Simulation summary

## dimerized Si(100)-(2×1) surface saturated with one H atom per dimer atom, reaction Si-H* + hexyne → Si-(hexyne·H)* (hexyne = 3-hexyne), in-plane cell area 1.18 nm²
ωB97M-V//r2SCAN+rVV10 results
remark: r2SCAN+rVV10 missed its lab check on barriers; a higher saddle may lie on the way; an unconfirmed saddle
activation barrier (from the adsorbed state): 1.88 eV
transition-state energy (relative to the separated reactants): 1.43 eV

## amorphous SiO2 with 4.1 OH per nm², etch step (*O)SiF3 + HF(g) + H2O(g) → *OH + H2O(g) + SiF4(g) (HF breaking the last Si-O back bond, with H2O as the proton's relay; once the site has reacted with 1 HF), at a site where one Si atom starts bonded to F at 1.56, F at 1.57, F at 1.57, O at 1.59 Å, 1.45 nm² cell
HSE06-D3(BJ)//r2SCAN+rVV10 results
remark: r2SCAN+rVV10 missed its lab check on barriers; a barrierless path may exist; one patch of a glass that a learned potential made; one site of one small amorphous model; the surface is metastable, as it has a lower form
activation barrier (from the adsorbed state): 0.52 eV
transition-state energy (relative to the separated reactants): -0.79 eV
reverse barrier (from an intermediate): 0.22 eV
overall barrier (largest rise from any state to a later one, desorption included): 1.23 eV